First-principles data

[HSE06] IGZO [P2/m], Zn-on-Ga antisite defect paired with a Sn-on-In substitution, Ga and Zn ordered in rows, charge +1, spin 1/2, on the In site with 6 O at a mean 2.19 Å, about Cs symmetry, nucleus: Ga with 5 O at 1.89 to 2.00 Å, 1.94 Å from the atom with the most spin (remark: the isotropic part lacks core polarization): ⁶⁹Ga isotropic hyperfine coupling = -68.7 MHz, axial hyperfine coupling constant b of ⁶⁹Ga (with A∥ = a + 2b) = 1.11 MHz